[HSE06] AlNOF4 in Cmcm: calculated smallest direct gap = 4.55 eV
[HSE06] PbGa2Al2O7 in C2/c: calculated smallest direct gap = 4.91 eV
[HSE06] Th3P4-type zirconium(IV) nitride: calculated smallest direct gap = 1.56 eV, calculated fundamental gap including spin–orbit effects = 1.53 eV [measured: band gap = 1.6 eV (cubic Th3P4 type, direct; spectroscopy combined with theory, soft X-ray spectroscopy), band gap = 1.6 eV (cubic (c-Zr3N4))]
[HSE06] LiTaSe2 in R3m: calculated smallest direct gap = 1.94 eV